TiNiGe (space group Pnma), biaxial ε_∥ = +1.5%, (001) plane / DFT (PBEsol) (remark: without LO-TO splitting) / ω_max(Γ) 305 cm⁻¹
Ba2OBrI (space group C2/m) / DFT (PBEsol) / enthalpy of formation -2.43 eV/atom